Calculated properties

Compound, Space group, Case, Theory, Result
rhombohedral Ni₂PdSi₄, No. 166, (10-11) facet, the study of adsorption in BEEF-vdW (on RPBE's structures), standard deviation of the hydrogen adsorption energy over the BEEF-vdW ensemble 0.11 eV; standard deviation σ_BEEF of the binding energy of adsorbed CO 0.16 eV; standard deviation of E_ads(H) − E_ads(CO) over the BEEF-vdW ensemble 0.22 eV
trigonal Co₂Al, No. 164, (11-20) facet, the study of adsorption in BEEF-vdW (on RPBE's structures), standard deviation of the hydrogen adsorption energy over the BEEF-vdW ensemble 0.07 eV; standard deviation σ_BEEF of the binding energy of adsorbed CO 0.12 eV; standard deviation of E_ads(H) − E_ads(CO) over the BEEF-vdW ensemble 0.07 eV
rhombohedral Ti₈C₄N, No. 166, (01-12) facet, the study of adsorption in BEEF-vdW (on RPBE's structures), standard deviation of the hydrogen adsorption energy over the BEEF-vdW ensemble 0.13 eV
T2-phase Ta₅GeB₂, -, "(102) facet, slab: large", the study of adsorption in BEEF-vdW (on RPBE's structures), standard deviation of the hydrogen adsorption energy over the BEEF-vdW ensemble 0.06 eV
trigonal Co₂GaGe₂, No. 164, (0001) facet, the study of adsorption in BEEF-vdW (on RPBE's structures), standard deviation of the hydrogen adsorption energy over the BEEF-vdW ensemble 0.08 eV; standard deviation σ_BEEF of the binding energy of adsorbed CO 0.15 eV; standard deviation of E_ads(H) − E_ads(CO) over the BEEF-vdW ensemble 0.11 eV
hexagonal TmPd₆Si₄, No. 187, (20-21) facet, the study of adsorption in BEEF-vdW (on RPBE's structures), standard deviation of the hydrogen adsorption energy over the BEEF-vdW ensemble 0.08 eV; standard deviation of the oxygen adsorption energy over the BEEF-vdW ensemble 0.34 eV; BEEF-vdW ensemble uncertainty in the adsorption energy difference between H and O 0.34 eV
rhombohedral CaNi₄O₈, No. 166, (0001) facet, the study of adsorption in BEEF-vdW (on RPBE's structures), standard deviation of the hydrogen adsorption energy over the BEEF-vdW ensemble 0.22 eV
monoclinic Fe₈Co₂Si, No. 12, (112) facet, the study of adsorption in BEEF-vdW (on RPBE's structures), standard deviation of the hydrogen adsorption energy over the BEEF-vdW ensemble 0.07 eV; standard deviation of the chlorine adsorption energy over the BEEF-vdW ensemble 0.14 eV; BEEF-vdW ensemble uncertainty in the adsorption energy difference between H and Cl 0.16 eV
Rh3Tl2S2, R-3m, (0001) surface, the study of adsorption in BEEF-vdW (on RPBE's structures), standard deviation of the hydrogen adsorption energy over the BEEF-vdW ensemble 0.09 eV; standard deviation of the sulfur adsorption energy over the BEEF-vdW ensemble 0.17 eV; BEEF-vdW ensemble uncertainty in the adsorption energy difference between H and S 0.14 eV
TaGa2, Cmmm, "(311) surface, slab: large", the study of adsorption in BEEF-vdW (on RPBE's structures), standard deviation of the hydrogen adsorption energy over the BEEF-vdW ensemble 0.06 eV
rock-salt TiN, Fm-3m, (100) surface, the study of adsorption in BEEF-vdW (on RPBE's structures), standard deviation of the hydrogen adsorption energy over the BEEF-vdW ensemble 0.21 eV
hcp Hf, -, "(0001) facet, slab: large", the study of adsorption in BEEF-vdW (on RPBE's structures), standard deviation of the hydrogen adsorption energy over the BEEF-vdW ensemble 0.07 eV; standard deviation σ_BEEF of the binding energy of adsorbed OH 0.25 eV; standard deviation of E_ads(H) − E_ads(OH) over the BEEF-vdW ensemble 0.22 eV
monoclinic ErMoB₃, No. 11, (10-1) facet, the study of adsorption in BEEF-vdW (on RPBE's structures), standard deviation of the hydrogen adsorption energy over the BEEF-vdW ensemble 0.14 eV; standard deviation σ_BEEF of the binding energy of adsorbed CO 0.41 eV; standard deviation of E_ads(H) − E_ads(CO) over the BEEF-vdW ensemble 0.30 eV
rhombohedral Zr₂Mn₃Ni, No. 166, (10-11) facet, the study of adsorption in BEEF-vdW (on RPBE's structures), standard deviation of the hydrogen adsorption energy over the BEEF-vdW ensemble 0.08 eV; standard deviation σ_BEEF of the binding energy of adsorbed CH₃ 0.18 eV; standard deviation of E_ads(H) − E_ads(CH₃) over the BEEF-vdW ensemble 0.14 eV
orthorhombic W₃B₂, No. 70, "(001) facet, slab: large", the study of adsorption in BEEF-vdW (on RPBE's structures), standard deviation of the hydrogen adsorption energy over the BEEF-vdW ensemble 0.10 eV; standard deviation σ_BEEF of the binding energy of adsorbed OH 0.30 eV; standard deviation of E_ads(H) − E_ads(OH) over the BEEF-vdW ensemble 0.38 eV
epsilon-Cu₃Sn, No. 59, (001) facet, the study of adsorption in BEEF-vdW (on RPBE's structures), standard deviation of the hydrogen adsorption energy over the BEEF-vdW ensemble 0.12 eV
cubic Zr₆AuIn, No. 200, (211) facet, the study of adsorption in BEEF-vdW (on RPBE's structures), standard deviation of the hydrogen adsorption energy over the BEEF-vdW ensemble 0.08 eV
trigonal Ru₂IrO₆, No. 150, (11-21) facet, the study of adsorption in BEEF-vdW (on RPBE's structures), standard deviation of the hydrogen adsorption energy over the BEEF-vdW ensemble 0.18 eV; standard deviation of the sulfur adsorption energy over the BEEF-vdW ensemble 0.22 eV; BEEF-vdW ensemble uncertainty in the adsorption energy difference between H and S 0.16 eV
orthorhombic Au₂InGe, No. 59, "(101) facet, slab: large", the study of adsorption in BEEF-vdW (on RPBE's structures), standard deviation of the hydrogen adsorption energy over the BEEF-vdW ensemble 0.21 eV
cubic Cu₃PSe₄, No. 215, (110) facet, the study of adsorption in BEEF-vdW (on RPBE's structures), standard deviation of the hydrogen adsorption energy over the BEEF-vdW ensemble 0.10 eV; standard deviation σ_BEEF of the binding energy of adsorbed CO 0.14 eV; standard deviation of E_ads(H) − E_ads(CO) over the BEEF-vdW ensemble 0.18 eV
tetragonal Ag₅Au₄, No. 139, (301) facet, the study of adsorption in BEEF-vdW (on RPBE's structures), standard deviation of the hydrogen adsorption energy over the BEEF-vdW ensemble 0.15 eV; standard deviation σ_BEEF of the binding energy of adsorbed OOH 0.27 eV; standard deviation of E_ads(H) − E_ads(OOH) over the BEEF-vdW ensemble 0.29 eV
Ni15O16, R-3m, (10-14) surface, the study of adsorption in BEEF-vdW (on RPBE's structures), standard deviation of the hydrogen adsorption energy over the BEEF-vdW ensemble 0.22 eV; standard deviation of the oxygen adsorption energy over the BEEF-vdW ensemble 0.24 eV; BEEF-vdW ensemble uncertainty in the adsorption energy difference between H and O 0.43 eV
monoclinic K₂Ag₄In₃, No. 12, (001) facet, the study of adsorption in BEEF-vdW (on RPBE's structures), standard deviation of the hydrogen adsorption energy over the BEEF-vdW ensemble 0.05 eV; standard deviation of the chlorine adsorption energy over the BEEF-vdW ensemble 0.29 eV; BEEF-vdW ensemble uncertainty in the adsorption energy difference between H and Cl 0.29 eV
cubic Ti₃Zn₂N, No. 213, (111) facet, the study of adsorption in BEEF-vdW (on RPBE's structures), standard deviation of the hydrogen adsorption energy over the BEEF-vdW ensemble 0.09 eV